PET-MAD-S 1.6+D3(BJ) (machine-learned potential) gives Ca2SeF2 [I4/mmm] an elastic constant C44 of 18.74 GPa, a Poisson's ratio (Hill average) of 0.278, a longitudinal speed of sound in a polycrystal of 5.316 km/s, a transverse speed of sound in a polycrystal of 2.950 km/s and an elastic Debye temperature of 377.7 K.
PET-OMat-S+D3(BJ) (machine-learned potential) gives Li2Ba2PAs [P-6m2] an elastic constant C44 of 33.88 GPa, a Poisson's ratio (Hill average) of 0.206, a longitudinal speed of sound in a polycrystal of 4.342 km/s, a transverse speed of sound in a polycrystal of 2.642 km/s and an elastic Debye temperature of 295.0 K.
MACE-MPA-0 (machine-learned potential) gives intermetallic Zr4AuAg [P4/mmm] an elastic constant C44 of 67.18 GPa, a Poisson's ratio (Hill average) of 0.349, a longitudinal speed of sound in a polycrystal of 4.331 km/s, a transverse speed of sound in a polycrystal of 2.084 km/s and an elastic Debye temperature of 251.4 K.
optB88-vdW gives GaIn4As3Sb2 [R3m] an elastic constant C44 of 19.18 GPa, a Poisson's ratio (Hill average) of 0.298, a Vickers hardness (empirical estimate) of 3.026 GPa, a longitudinal speed of sound in a polycrystal of 3.648 km/s, a transverse speed of sound in a polycrystal of 1.957 km/s and an elastic Debye temperature of 205.7 K.